Relaxed structures from a DFT study of these cases:
- the reaction Mg(tfac)* + Cl* + Htfac(g) → Mg(tfac)2* + HCl(g) (tfac = trifluoroacetylacetonate) at a top Mg atom (originally bonded to 5 Cl) on MgCl2(10-14)
- the reaction Mg(tfac)2* → Mg vacancy + Mg(tfac)2(g) (tfac = trifluoroacetylacetonate) at a top Mg atom (originally bonded to 5 Cl) on MgCl2(10-14)
- the reaction Mg* + 2 Cl* → Mg vacancy + MgCl2(g) at a top Mg atom (originally bonded to 5 Cl) on MgCl2(10-14)
- the reaction Mg* + 2 Cl* + 2 Htfac(g) → Mg vacancy + Mg(tfac)2(g) + 2 HCl(g) (tfac = trifluoroacetylacetonate) at a top Mg atom (originally bonded to 5 Cl) on MgCl2(10-14)
- the etch reaction MgCl2(s) + 2 Htfac(g) → Mg(tfac)2(g) + 2 HCl(g) (tfac = trifluoroacetylacetonate) of bulk MgCl2 (R-3m)
- a top Mg atom (originally bonded to 5 Cl) carrying 1 tfac (the surface has 1 Cl fewer; tfac = trifluoroacetylacetonate) on MgCl2(10-14)
- a top Mg atom (originally bonded to 5 Cl) carrying 2 tfac (the surface has 2 Cl fewer; tfac = trifluoroacetylacetonate) on MgCl2(10-14)

They can include metastable forms and reference structures, such as a clean host or a free molecule. Learned potentials proposed many of the starting structures, and made any amorphous part.

A slab (C10Cl46F6H8Mg24O4), relaxed in r2SCAN+rVV10 with the first 18 atoms held:
98
Lattice="13.0282 0 0 -5.1109 11.9838 0 0 0 27.5" pbc="T T F"
Cl 9.892 1.832 6.002
Cl 6.869 3.83 6.003
Cl 3.846 5.826 6.003
Cl 0.823 7.823 6.002
Cl -2.2 9.82 6
Cl 7.805 11.818 6
Cl 5.068 1.102 6.438
Cl 2.045 3.099 6.439
Cl -0.978 5.096 6.438
Cl 9.027 7.093 6.437
Cl 6.004 9.091 6.437
Cl 2.981 11.088 6.437
Mg 7.574 1.609 6.532
Mg 4.551 3.606 6.533
Mg 1.528 5.603 6.533
Mg -1.496 7.6 6.531
Mg 8.51 9.597 6.531
Mg 5.486 11.595 6.531
Mg 4.949 0.926 8.924
Mg 1.938 2.917 8.915
Mg -1.087 4.936 8.914
Cl 1.388 5.379 8.949
Mg 8.913 6.936 8.919
Cl -1.644 7.392 8.95
Cl 3.444 8.504 8.947
Mg 5.9 8.929 8.925
Mg 2.876 10.933 8.918
Cl 2.495 0.496 8.999
Cl 7.433 1.39 8.963
Cl -0.525 2.506 8.979
Cl 4.416 3.377 8.954
Cl 9.489 4.513 8.987
Cl 6.466 6.502 8.991
Cl 8.36 9.39 8.96
Cl 0.425 10.49 8.956
Cl 5.345 11.382 8.967
Cl 4.905 0.815 11.434
Cl 1.908 2.851 11.404
Cl -1.125 4.89 11.413
Cl 3.941 5.934 11.398
Cl 8.845 6.869 11.433
Cl 0.887 7.922 11.405
Mg 3.358 8.375 11.436
Cl 2.801 10.805 11.442
Mg 2.409 0.415 11.545
Mg -0.56 2.429 11.48
Cl 7.007 3.938 11.515
Mg 9.46 4.458 11.502
Mg 6.412 6.396 11.519
Cl 5.806 8.82 11.453
Cl -2.124 9.943 11.451
Mg 0.335 10.38 11.462
Cl 12.967 0 11.644
Cl 10.005 2.049 11.647
Mg 3.799 5.633 13.794
Mg 0.72 7.676 13.819
Cl -0.47 2.482 13.908
Mg 6.966 3.648 13.946
Cl 3.219 8.186 13.915
Mg -2.311 9.776 13.876
Cl 0.275 10.183 13.949
Cl 2.442 0.26 14.003
Cl 9.303 4.503 14.007
Cl 6.234 6.228 14.018
Cl 4.577 3.392 14.137
Mg 10.135 2.124 14.185
Mg 7.694 11.951 14.227
O 10.53 0.086 14.269
Cl 8.378 9.589 14.292
O 8.055 1.843 14.38
Cl 1.492 5.473 14.409
Cl -1.59 7.535 14.426
H 5.702 9.519 14.816
C 4.709 11.384 15.075
C 7.838 0.953 15.288
C 5.282 10.124 15.62
C 3.442 11.799 15.573
F 5.485 0.883 15.675
O 12.682 0.32 16.139
O 10.421 2.243 16.117
C 6.643 1.275 16.195
H 4.553 9.541 16.174
F 6.593 2.635 16.342
H 6.112 10.393 16.281
H 3.029 11.176 16.354
H 10.758 4.81 16.932
C 11.073 2.727 17.076
F 2.149 0.33 17.23
C -0.122 1.022 17.16
F 6.754 0.756 17.415
C -0.792 2.139 17.632
C 10.574 4.015 17.663
H 9.494 3.96 17.802
C 1.061 0.495 17.996
H -0.383 2.61 18.513
F -4.368 11.273 18.507
H 11.062 4.278 18.598
F 1.405 1.287 19.022

A slab (C10Cl46F6H8Mg24O4), relaxed in r2SCAN+rVV10 with the first 18 atoms held:
98
Lattice="13.0282 0 0 -5.1109 11.9838 0 0 0 27.5" pbc="T T F"
Cl 9.892 1.832 6.002
Cl 6.869 3.83 6.003
Cl 3.846 5.826 6.003
Cl 0.823 7.823 6.002
Cl -2.2 9.82 6
Cl 7.805 11.818 6
Cl 5.068 1.102 6.438
Cl 2.045 3.099 6.439
Cl -0.978 5.096 6.438
Cl 9.027 7.093 6.437
Cl 6.004 9.091 6.437
Cl 2.981 11.088 6.437
Mg 7.574 1.609 6.532
Mg 4.551 3.606 6.533
Mg 1.528 5.603 6.533
Mg -1.496 7.6 6.531
Mg 8.51 9.597 6.531
Mg 5.486 11.595 6.531
Mg 4.966 0.948 8.919
Mg 1.941 2.936 8.913
Mg -1.091 4.931 8.917
Cl 1.391 5.384 8.947
Mg 8.911 6.922 8.931
Cl -1.645 7.384 8.947
Mg 5.893 8.919 8.924
Cl 0.417 10.497 8.921
Mg 2.877 10.928 8.915
Cl 2.506 0.516 8.967
Cl 7.441 1.396 8.967
Cl -0.526 2.51 9.006
Cl 4.425 3.391 8.958
Cl 6.469 6.493 9.02
Cl 3.44 8.498 8.956
Cl 8.354 9.387 8.952
Cl 5.339 11.384 8.963
Cl 9.491 4.493 9.053
Cl 4.912 0.815 11.424
Cl 1.927 2.858 11.406
Cl -1.09 4.893 11.416
Cl 8.874 6.909 11.434
Cl 0.885 7.912 11.384
Cl 5.803 8.856 11.438
Cl -2.172 9.96 11.391
Mg 0.313 10.361 11.399
Cl 2.772 10.803 11.431
Cl 12.977 0.016 11.521
Mg 2.451 0.441 11.483
Mg -0.547 2.48 11.521
Cl 3.96 5.945 11.469
Mg 3.361 8.373 11.462
Mg 9.479 4.465 11.59
Mg 6.438 6.415 11.561
Cl 7.061 4.002 11.746
Cl 10.046 2.004 11.842
Mg 0.708 7.633 13.797
Mg -2.336 9.729 13.806
Mg 3.871 5.67 13.891
Cl 3.176 8.257 13.943
Cl 0.162 10.153 13.864
Mg 7.757 11.973 13.946
Cl 2.411 0.266 13.966
Cl -0.358 2.453 13.98
Cl 9.584 4.619 14.017
Cl 6.255 6.471 14.027
Mg 7.152 4.03 14.33
Mg 10.162 2.202 14.391
Cl 4.719 3.507 14.376
Cl 1.529 5.473 14.393
Cl -1.612 7.521 14.388
Cl 8.364 9.679 14.383
O 8.044 2.163 14.715
O 10.972 0.186 14.793
H 3.161 11.623 14.816
H 5.543 9.665 14.877
H 1.44 11.769 15.05
C 2.405 11.976 15.516
C 7.573 1.464 15.704
C 5.508 10.056 15.89
C 5.556 11.549 15.901
O 10.432 2.484 16.337
O 7.201 4.325 16.3
H 4.595 9.715 16.38
H 6.348 9.639 16.451
H 2.446 11.425 16.453
C 7.1 2.022 16.888
C 10.387 0.228 17.09
C 7.013 3.403 17.119
C 10.351 1.623 17.235
H 6.8 1.351 17.68
H 5.08 11.607 17.964
C 6.564 3.873 18.515
F 5.251 4.172 18.472
C 10.233 2.176 18.67
F 9.673 3.383 18.682
F 7.22 4.97 18.89
F 11.461 2.279 19.209
F 9.508 1.368 19.462
F 6.735 2.937 19.46

A slab (C10Cl46F6H8Mg24O4), relaxed in r2SCAN+rVV10 with the first 18 atoms held:
98
Lattice="13.0282 0 0 -5.1109 11.9838 0 0 0 27.5" pbc="T T F"
Cl 9.892 1.832 6.002
Cl 6.869 3.83 6.003
Cl 3.846 5.826 6.003
Cl 0.823 7.823 6.002
Cl -2.2 9.82 6
Cl 7.805 11.818 6
Cl 5.068 1.102 6.438
Cl 2.045 3.099 6.439
Cl -0.978 5.096 6.438
Cl 9.027 7.093 6.437
Cl 6.004 9.091 6.437
Cl 2.981 11.088 6.437
Mg 7.574 1.609 6.532
Mg 4.551 3.606 6.533
Mg 1.528 5.603 6.533
Mg -1.496 7.6 6.531
Mg 8.51 9.597 6.531
Mg 5.486 11.595 6.531
Mg 4.96 0.942 8.918
Mg 1.93 2.923 8.924
Mg -1.091 4.921 8.926
Mg 8.913 6.927 8.92
Cl -1.639 7.378 8.95
Cl 3.445 8.504 8.946
Mg 5.899 8.924 8.919
Cl 8.36 9.391 8.95
Cl 0.424 10.495 8.921
Mg 2.878 10.93 8.899
Cl 2.501 0.506 8.979
Cl 7.438 1.396 8.964
Cl -0.535 2.495 9.021
Cl 4.412 3.384 8.961
Cl 9.491 4.5 9.034
Cl 1.384 5.372 8.954
Cl 6.469 6.5 8.998
Cl 5.343 11.387 8.962
Cl 4.908 0.811 11.426
Cl 1.895 2.827 11.434
Cl -1.106 4.869 11.438
Cl 3.948 5.964 11.42
Cl 8.864 6.919 11.417
Cl 0.907 7.925 11.407
Cl 5.815 8.852 11.434
Cl -2.121 9.943 11.384
Mg 0.333 10.368 11.407
Cl 2.792 10.813 11.407
Mg 2.445 0.415 11.503
Mg -0.572 2.43 11.544
Mg 6.427 6.418 11.537
Mg 3.377 8.384 11.453
Mg 9.456 4.498 11.565
Cl 7.871 11.95 11.554
Cl 7.042 4.014 11.664
Cl 9.995 2.039 11.806
Mg 3.83 5.638 13.825
Mg 0.79 7.675 13.829
Mg -2.232 9.663 13.794
Cl 3.236 8.267 13.946
Cl 0.217 10.2 13.898
Cl 2.413 0.196 14.01
Cl -0.504 2.301 14.001
Cl 9.457 4.717 14.034
Cl 6.209 6.391 14.03
H 2.46 11.557 14.024
Mg 7.863 11.753 14.002
Cl 4.578 3.419 14.115
Mg 6.991 3.951 14.239
Cl 8.484 9.421 14.176
Mg 10.043 2.396 14.315
Cl 1.523 5.474 14.383
Cl -1.497 7.488 14.438
O 7.983 2.154 14.451
H 3.965 11.8 14.87
C 2.878 11.843 14.989
O 6.315 11.672 15.179
C 7.57 1.251 15.294
H 5.718 9.17 15.663
H 2.573 11.125 15.746
O 10.256 2.084 16.207
O 6.833 3.931 16.229
C 5.942 11.184 16.299
C 6.84 1.556 16.432
C 6.095 9.714 16.532
H 7.153 9.457 16.611
C 6.599 2.877 16.852
H 6.549 0.748 17.086
C 10.229 1.351 17.222
C 5.397 11.975 17.323
H 5.581 9.386 17.432
F 4.601 2.991 18.085
C 5.939 3.061 18.232
F 9.09 3.142 18.309
H 5.196 11.497 18.27
C 9.881 2.088 18.533
F 6.235 4.245 18.761
F 6.299 2.107 19.104
F 11.013 2.541 19.098
F 9.269 1.294 19.424

A slab (C10Cl46F6H8Mg24O4), relaxed in r2SCAN+rVV10 with the first 18 atoms held:
98
Lattice="13.0282 0 0 -5.1109 11.9838 0 0 0 27.5" pbc="T T F"
Cl 9.892 1.832 6.002
Cl 6.869 3.83 6.003
Cl 3.846 5.826 6.003
Cl 0.823 7.823 6.002
Cl -2.2 9.82 6
Cl 7.805 11.818 6
Cl 5.068 1.102 6.438
Cl 2.045 3.099 6.439
Cl -0.978 5.096 6.438
Cl 9.027 7.093 6.437
Cl 6.004 9.091 6.437
Cl 2.981 11.088 6.437
Mg 7.574 1.609 6.532
Mg 4.551 3.606 6.533
Mg 1.528 5.603 6.533
Mg -1.496 7.6 6.531
Mg 8.51 9.597 6.531
Mg 5.486 11.595 6.531
Mg 4.952 0.933 8.924
Mg 1.933 2.917 8.923
Mg -1.087 4.93 8.914
Cl 1.387 5.377 8.948
Mg 8.918 6.935 8.916
Cl -1.642 7.392 8.947
Cl 3.441 8.501 8.937
Mg 5.9 8.933 8.922
Mg 2.877 10.933 8.915
Cl 2.497 0.498 9.022
Cl 7.437 1.392 8.961
Cl -0.531 2.495 9.006
Cl 4.415 3.38 8.954
Cl 9.491 4.506 8.989
Cl 6.468 6.503 8.979
Cl 8.363 9.394 8.959
Cl 0.421 10.495 8.954
Cl 5.346 11.387 8.966
Cl 4.931 0.832 11.435
Cl 1.907 2.865 11.411
Cl -1.122 4.897 11.405
Cl 3.952 5.922 11.426
Cl 8.856 6.875 11.42
Cl 0.878 7.924 11.4
Mg 3.356 8.368 11.424
Cl 5.802 8.832 11.432
Cl 2.803 10.804 11.431
Mg -0.576 2.427 11.512
Cl 7.01 3.95 11.513
Mg 9.476 4.459 11.506
Mg 6.419 6.42 11.497
Cl -2.117 9.968 11.495
Mg 0.341 10.383 11.454
Mg 2.425 0.44 11.572
Cl 9.986 2.052 11.742
Cl 12.988 0.011 11.761
Mg 3.841 5.712 13.843
Mg 0.741 7.646 13.816
Cl -0.478 2.571 13.916
Mg 7.024 3.752 13.924
Cl 3.195 8.2 13.892
Mg -2.219 9.842 13.932
Cl 0.322 10.2 13.949
Cl 2.57 0.358 14.022
Cl 9.338 4.574 14.017
Cl 6.289 6.306 13.973
Mg 10.141 2.208 14.348
Mg 12.911 0.075 14.367
Cl 4.68 3.51 14.38
Cl 1.534 5.462 14.432
O 10.563 0.181 14.503
O 8.037 1.961 14.537
Cl -1.549 7.565 14.457
Cl 8.53 9.725 14.502
F 5.679 9.431 14.868
H 5.522 1.009 14.956
C 7.632 0.95 15.231
C 4.623 11.51 15.212
C 3.306 11.811 15.538
C 6.246 0.988 15.775
C 5.193 10.218 15.828
H 2.81 11.07 16.143
O -0.07 0.686 16.199
H 6.095 1.906 16.348
O 10.502 2.392 16.253
H 6.03 0.13 16.405
F 4.297 9.514 16.534
F 6.196 10.53 16.66
F 2.487 2.17 16.882
H 10.71 5.049 16.915
C 0.21 1.541 17.071
C 11.196 3 17.113
F 2.085 0.165 17.595
C 1.647 1.428 17.631
C -0.553 2.595 17.556
C 10.626 4.27 17.68
H 9.564 4.136 17.889
H -0.094 3.202 18.323
H -1.884 4.606 18.576
F 1.758 1.86 18.9
